When HgZn4STe4 [R3m] (under uniaxial strain of +1% in the [1-100] direction) is calculated with r2SCAN+D3(BJ), the strain energy is 0.496 meV per atom and the uniaxial tensile stress (negative in compression) is 0.577 GPa.

When Cs3TlF4 [R3m] (ε_biax = +2% in the (0001) plane) is calculated with TM, the strain energy is 1.381 meV per atom and the mean in-plane normal stress in the tension-positive convention is 0.574 GPa.

When YSH [P-6m2] (ε_biax = -1.6% in the (11-20) plane) is calculated with PET-OMat-S (machine-learned potential), the strain energy is 5.294 meV per atom and the mean in-plane normal stress in the tension-positive convention is -3.543 GPa.

We ran AM05 on ilmenite-type MgGeO3 [R-3] ([0001] axis strained by -3%, remaining dimensions unchanged) and found that its strain energy is 8.846 meV per atom and its uniaxial tensile stress (negative in compression) is -9.225 GPa.

When BaAuIn3 [I4mm] (ε_biax = -1% in the (110) plane) is calculated with PET-MAD-S 1.6 (machine-learned potential), the strain energy is 1.540 meV per atom and the mean in-plane normal stress in the tension-positive convention is -0.878 GPa.

We ran PBEsol on zinc-blende CdSe (under uniaxial strain of +3% in the [111] direction) and found that its strain energy is 4.690 meV per atom and its uniaxial tensile stress (negative in compression) is 1.838 GPa.

We ran PET-MAD-S 1.6 (machine-learned potential) on LaIrAs [I4_1md] (ε_biax = +2% in the (100) plane) and found that its strain energy is 7.387 meV per atom and its mean in-plane normal stress in the tension-positive convention is 2.613 GPa.

When ZnGeO3 ilmenite (ε_biax = +1.2% in the (0001) plane) is calculated with PBEsol, the strain energy is 3.853 meV per atom and the mean in-plane normal stress in the tension-positive convention is 5.126 GPa.